Simulation summary

## Li5RhO4 [P2/m, #10]
DFT (r2SCAN) results
effective mass of electrons: 4.20 m0

## Cs3TlF6 [I4/mmm, #139]
DFT (r2SCAN) results
effective mass of electrons: 0.69 m0

## SrLa2Se4 [Fd-3m]
r²SCAN+rVV10 results
effective mass of electrons: 0.66 m0

## SrCuInP2 [C2/m, #12]
DFT (r2SCAN) results
effective mass of electrons: 0.40 m0

## CaEu2(BO3)2 [C2/m, #12]
DFT (r2SCAN) results
effective mass of electrons: 0.75 m0

## MgPb2As2 [Cmc21, #36]
r²SCAN+rVV10 results
effective mass of electrons: 0.40 m0

## C10H8Cl4N2Zn [P-1, #2]
r²SCAN+rVV10 results
effective mass of electrons: 8.40 m0

## LiSr2AtO6 [C2/m, #12]
DFT (r2SCAN) results
effective mass of electrons: 0.82 m0

## Li3SmTb2Te6 [C2/m, #12]
r²SCAN+rVV10 results
effective mass of electrons: 0.39 m0

## TlInAt2 [R-3m, #166]
r²SCAN+rVV10 results
effective mass of electrons: 0.25 m0

## AgBeF3 [C2/c]
DFT (r2SCAN) results
effective mass of electrons: 0.66 m0

## Li3Co2H9 [P63/mmc]
DFT (r2SCAN) results
effective mass of electrons: 1.50 m0

## PmSmY2N4 [P2/m, #10]
DFT (r2SCAN) results
effective mass of electrons: 0.18 m0

## BaCaZnSn [F-43m, #216]
DFT (r2SCAN) results
effective mass of electrons: 0.17 m0

## Na3Tm2BiS6 [C2/m, #12]
DFT (r2SCAN) results
effective mass of electrons: 0.75 m0

## CsKHgCl4 [P21/m, #11]
r²SCAN+rVV10 results
effective mass of electrons: 0.73 m0

## C7H11NO7 [P21, #4]
r²SCAN+rVV10 results
effective mass of electrons: 41.00 m0

## CaBiVO5 [P21/c, #14]
DFT (r2SCAN) results
effective mass of electrons: 7.60 m0

## KAgCo2Cl6 [C2/c, #15]
r²SCAN+U+rVV10 results
effective mass of electrons: 31.00 m0

## K3AlO3 [C2/m, #12]
DFT (r2SCAN) results
effective mass of electrons: 0.47 m0

## CuBSeS [I212121]
DFT (r2SCAN) results
effective mass of electrons: 0.44 m0

## Pb2SCl2 [P-3m1, #164]
r²SCAN+rVV10 results
effective mass of electrons: 0.44 m0

## RaPtCl5 [C2/c, #15]
r²SCAN+rVV10 results
effective mass of electrons: 0.12 m0

## BaTi4N6 [Cmcm, #63]
DFT (r2SCAN) results
effective mass of electrons: 1.30 m0

## CdAlNpO6 [P-31c, #163]
DFT (r2SCAN) results
effective mass of electrons: 21.00 m0

## LaMoO4Br [Pc, #7]
DFT (r2SCAN) results
effective mass of electrons: 4.10 m0

## Bi6ZrO8(PO4)2 [C2, #5]
DFT (r2SCAN) results
effective mass of electrons: 0.57 m0

## CdIn2Cl2F2 [C2/m, #12]
r²SCAN+rVV10 results
effective mass of electrons: 0.42 m0

## Li4Tb3ErS8 [R-3m, #166]
DFT (r2SCAN) results
effective mass of electrons: 0.53 m0

## Rb3K2TlBr6 [C2/m, #12]
r²SCAN+rVV10 results
effective mass of electrons: 0.73 m0

## ordered Mg0.5Hg0.25Cd0.25S [I-42m, #121]
DFT (r2SCAN) results
effective mass of electrons: 0.23 m0

## LiCa2YSe4 [P2/m, #10]
DFT (r2SCAN) results
effective mass of electrons: 0.44 m0